DFT results

HSE06 gives F occupying the oxygen site in underdense a-InGaZnO4 (ρ = 4.75 g cm⁻³) (site-averaged value) (remark: a learned potential made the glass; not checked against measurements) a Fermi level, counted upwards from the conduction band minimum, at which the ion takes two electrons and parts into a neutral O vacancy and a distant ion (charge +1) of 0.25 eV.